According to r²SCAN+rVV10, Rb3NaRuBr6 (R-3c) has a surface energy weighted by Wulff facet area fractions of 0.31 J/m², a proportion of the equilibrium particle surface occupied by the dominant facet type of 51 %, a flatness of the equilibrium crystal habit of 1, an elongation of the Wulff shape of 1.38, a sphericity of the equilibrium crystal shape of 0.93 and an energy of formation for a particle 5 nanometres in size of -1.400 eV/atom.

At the r2SCAN meta-GGA level, AcSnGe (Imma) shows a density of 7.81 g/cc, an E_hull (compound itself excluded from the hull) of 35 meV per atom, an E_coh of 4.20 eV/atom and a density of states at the Fermi level of 0.37 per eV per atom.

According to r2SCAN meta-GGA, cubic antiperovskite Mg3AsN has a density of 3.64 g/cc, an E_hull (compound itself excluded from the hull) of -34 meV per atom and an E_coh of 3.46 eV/atom.

At the r²SCAN+rVV10 level, CdI2-type GeI2 (P-3m1) shows a K_0 of 18 GPa.

At the r2SCAN meta-GGA level, CsGaH3 (P-1) shows a K_0 of 11 GPa.

At the r2SCAN meta-GGA level, Hf6Hg4C5 (C2/m) shows a calculated band-gap energy of 0.00 eV.

According to r²SCAN+rVV10, AlSb2 (Cmc21) has a shear modulus of 15 GPa and an elastic modulus of 39 GPa.

At the r²SCAN+rVV10 level, Sc2Te3 (P2_1/m) shows a calculated minimum direct energy gap of 0.49 eV.